[HSE06 ΔSCF on r²SCAN+rVV10 geometries] hydroxylated m-HfO₂(1̄11) slab with 2.3 singly coordinated and 2.3 bridge-bonded OH groups per nm² of surface, surface Hf atom (bonded to 6 O, and to Cl of the adsorbate; 1.6 Å below the adsorbate-free surface's top heavy atom; one of 2 alike) beside reacted SOCl2 (split into ClOS (on Hf and O) and Cl (on Hf)), surface coverage 0.76 nm⁻² (remark: its lab check passed, but had no case like this; other products may be lower; less sure for a transition metal in a compound): XPS chemical shift of Hf 4f7/2 from the substrate component = 0.20 eV